DFT results

1. In2AlP2As [P3m1], neutral In vacancy (next to 1 As and 3 P), 24-atom cell: r²SCAN (remark: doubtful) cell spin magnetic moment 0.445 Bohr magnetons, largest local magnetic moment (spin contribution) 0.047 Bohr magnetons
2. InAlO2 [P6_3/mmc, hexagonal], neutral Al monovacancy, 32-atom simulation cell: GGA-PBEsol (remark: doubtful: the moment doesn't fit the electron count, so bands are partly filled on this k-mesh) cell spin magnetic moment 1.5 Bohr magnetons, largest local magnetic moment (spin contribution) 0.157 Bohr magnetons
3. MgZnGeO4 [Imma, orthorhombic], Cu replacing Zn, site fraction 1/4: SCAN cell spin magnetic moment 1 Bohr magnetons, largest local magnetic moment (spin contribution) 0.706 Bohr magnetons
4. Ba2ZrTiO6 [Fm-3m, cubic], neutral Ba monovacancy, 40-atom simulation cell: GGA-PBE (remark: doubtful: the moment doesn't fit the electron count, so bands are partly filled on this k-mesh) cell spin magnetic moment 0.665 Bohr magnetons, largest local magnetic moment (spin contribution) 0.029 Bohr magnetons
5. Si6CN7 [P1, triclinic], middle pair: PW91 (remark: doubtful) cell spin magnetic moment 2 Bohr magnetons
6. Rb2MnF4 [Fmmm], Au substituting for Mn, 1 in 4: WC cell spin magnetic moment 4 Bohr magnetons, largest local magnetic moment (spin contribution) 4.380 Bohr magnetons
7. WMoSTe3 [P3m1, trigonal], In replacing Mo, site fraction 1/4: r²SCAN (remark: doubtful) cell spin magnetic moment 0.949 Bohr magnetons
8. Na3PaF8 [I4/mmm, tetragonal], O replacing F, doped with 12.5% oxygen: DFT-LDA cell spin magnetic moment 1 Bohr magnetons, largest local magnetic moment (spin contribution) 0.657 Bohr magnetons
9. In3Ga2AlN6 [Cm, monoclinic], neutral Ga monovacancy (site 2 of 2), 36-atom simulation cell: DFT-LDA cell spin magnetic moment 2.932 Bohr magnetons, largest local magnetic moment (spin contribution) 0.693 Bohr magnetons
10. fluorite-type SrCl2 [Fm-3m, cubic], neutral Cl monovacancy, 24-atom simulation cell: PBE+D3 (remark: doubtful) cell spin magnetic moment 0.000 Bohr magnetons, largest local magnetic moment (spin contribution) 0.000 Bohr magnetons
11. TiVO4 [Cmmm, orthorhombic], Ga replacing Ti, site fraction 1/4: GGA-PBE cell spin magnetic moment 3 Bohr magnetons, largest local magnetic moment (spin contribution) 0.791 Bohr magnetons
12. AlBP2 [P-4m2, tetragonal], neutral B monovacancy, 32-atom simulation cell: PBE+D3(BJ) (remark: doubtful: the moment doesn't fit the electron count, so bands are partly filled on this k-mesh) cell spin magnetic moment 0.772 Bohr magnetons, largest local magnetic moment (spin contribution) 0.108 Bohr magnetons